alpha-Si3N4 (P31c), Sb on Si's site, on the 6c site with 4 N neighbours at a mean 1.74 Å; G0W0@r2SCAN + r2SCAN relaxation energies (remark: a charge may not be stable; the host's gap may be too narrow; not converged with the cell's size; not checked against measurements); transition level above valence band (-1/-2) 5.88 eV
low-density non-crystalline InGaZnO₄ (mass density 4.75 g/cm³), O vacancy (charge +1; the missing O was bonded to 1 In, 1 Ga and 2 Zn; nearest metals Zn at 2.1 Å, Ga at 2.2 Å, In at 2.4 Å, Zn at 2.9 Å and Zn at 2.9 Å); HSE06 on r2SCAN geometries (remark: not checked against measurements; a learned potential made the glass; this form is never the stable one in HSE06); standard deviation of the whole ESR pattern from In, Ga and H hyperfine splittings 718.2 mT; standard deviation of the whole ESR pattern from In, Ga and H hyperfine splittings (without the nucleus that adds most) 5.9 mT; participation ratio of the spin (as a share of a cell of about 170 atoms) 0.021
cubic In₂O₃, Sn on the In site (Sn_In), charge +1, on the In site with 6 O at 2.18 Å, atom: In with 6 O at 2.12 to 2.27 Å, 3.4 Å from the defect; r2SCAN ΔSCF (remark: such values missed their lab check, which had only other elements); core-level In 3d binding-energy shift (relative to the same site in the perfect crystal) 0.44 eV; core-level In 3d binding-energy shift (relative to the mean over In's sites in the perfect crystal) 0.45 eV; initial-state part of the In 3d shift (relative to the same site in the perfect crystal) 0.43 eV; final-state (screening) part of the In 3d shift (relative to the same site in the perfect crystal) 0.01 eV
Cl-loss channel forming HfCl₂(OSiH₃)⁻ in DEA to gaseous HfCl₃(OSiH₃); PBE0-D3(BJ)//ωB97X-D3(BJ) (remark: not checked against measurements); thermochemical threshold energy at 0 K 4.16 eV
scission of surface-bound Mo(PF₂)(PF₃)₃ into surface-bound Mo(PF₂)(PF₃)₂ and PF₃ on Mo(110); RPBE//rev-vdW-DF2 (remark: this method puts whole depositions too far uphill); reaction energy (each species adsorbed separately) -0.33 eV
the reaction RuF4* → RuF3* + F* on Ru/Si-terminated CsCl-type RuSi(110); RPBE//rev-vdW-DF2 (remark: the barrier may be too low, as DFT didn't follow the whole path; the barrier may be far too high, as the path may not begin at the reactant's lowest pose); activation barrier from the adsorbed reactant 0.66 eV
P in place of one Si atom 4.2 Å below the Si-terminated MnP-type RhSi(011) surface, axes b < a < c; rev-vdW-DF2 (remark: this method missed its lab check on pure metals); substitution energy (P taken from gaseous PH3 minus 3/2 H2, Si returned to solid Si) -0.16 eV
[ZnF₂(H₂O)₄](aq) + F⁻(aq) ⇌ [ZnF₃(H₂O)₂]⁻(aq) + 2 H₂O; DLPNO-CCSD(T)/CBS//B3LYP-D4 plus ωB97M-V/SMD solvation with no outer waters (remark: the same calculation in ωB97M-V/SMD missed its lab check; the method's mean absolute error on like measurements is 9.5 log units); log10 of the binding constant at 25 °C 14.0
ordered Hf₀.₅Zr₀.₅O₂ (Pc, no. 7), Hf vacancy defect (Vac_Hf), polar orthorhombic phase, Hf and Zr in alternate (001) planes, charge -3, spin 1/2, about C1 symmetry, nucleus: Hf with 7 O at 2.04 to 2.26 Å, 3.21 Å from the atom with the most spin; DFT-HSE06 (remark: this charge is never the stable one); net spin on the atom (in its Voronoi cell) -0.002 electrons; net d spin on the atom (in its PAW sphere) -0.002 electrons
bare (0001) face of ruthenium, reaction MoO2Cl2 → MoO2Cl2* (between the inhibitors) at a full inhibitor layer of bis(dimethylamino)dimethylsilane (bound by SiMe2(NMe2)2 → SiC6H17N2* + ½ H2; 1.9 per nm²), 1.57 nm² cell; rev-vdW-DF2//r2SCAN+rVV10 (remark: not checked against measurements; the adsorbed precursor is ionized, so this holds only at about one per cell; the inhibitors move aside, over an unknown barrier; the top may be a constrained point on the way into the layer); activation barrier (from the adsorbed state) 0.18 eV
methyl-functionalized amorphous SiO₂ (model of SiOCH) with 2.8 Si-CH₃/nm² and 1.4 OH/nm², reaction O-H* + HfCl4 → O-HfCl3* + HCl, 1.45 nm² cell, gas at 10 Pa; transition-state theory on r2SCAN+rVV10 (remark: this method missed its lab check on sticking probabilities; one patch of a glass that a learned potential made; the slab may have a lower form); log10 of the net rate per site in s⁻¹, ignoring competing reactions (150 °C) 3.4; log10 of the net rate per site in s⁻¹, ignoring competing reactions (250 °C) 2.7; log10 of the net rate per site in s⁻¹, ignoring competing reactions (350 °C) 2.3; log10 of the net rate per site in s⁻¹, ignoring competing reactions (450 °C) 1.9
H₃O⁺-promoted hydrolysis of the Si–N bond of the Si3N4 model cluster Si(OH)₃-NH₂ in water, 3 further explicit waters, etchant at 1 mol/L, associative path; ωB97M-V/C-PCM//B3LYP-D4 (remark: this method missed its lab check; the change with temperature is unreliable; ωB97M-V's Si-N barriers are far below those from measured etch rates); log10 of the Eyring rate per bond in s⁻¹ (80 °C, 1 mol/L of etchant) 8.4; log10 of the Eyring rate per bond in s⁻¹ (160 °C, 1 mol/L of etchant) 8.0